First-principles data

GdBi11O12(CO3)(SO3)5 (P1) | r2SCAN | rigidity modulus: 30 GPa | Young's modulus (Y): 76 GPa
ScNi2Pt9CuZn3 (Pmmm) | r2SCAN (remark: the magnetic order is undecided) | highest magnetic moment on any atom: 1.03 μB | magnetisation μ0M: 0.00 T | modulus of the electron spin polarization P(EF): 0.00 % | energetic preference for ferromagnetism over the lowest-lying alternative ordering: -2 meV per magnetic atom
Ba2NiF6 (I4/mmm) | r2SCAN+U+rVV10 | rigidity modulus: 37 GPa | Young's modulus (Y): 95 GPa
Hg2Te2O7 (C2/c) | r2SCAN | self-trapped hole (STH) level above Ev: 0.89 eV | energy gain upon hole self-trapping: 0.35 eV
NdCoSi2 (Cmcm) | r2SCAN (remark: 4f moments left out) | net magnetic moment μ: 0.00 μB/atom
Ti2AuN (P6_3/mmc) | r2SCAN | calculated density: 9.55 g/cm3 | energy relative to competing phases: 38 meV per atom | atomisation energy per atom: 5.60 eV/atom | electronic density of states at the Fermi level N(EF): 0.37 per eV per atom
TaW2Si (P4/nmm) | r2SCAN | rigidity modulus: 131 GPa | Young's modulus (Y): 335 GPa
Sr16Zr7PoO32 (P-1) | r2SCAN0 | net magnetic moment μ: 0.00 μB/atom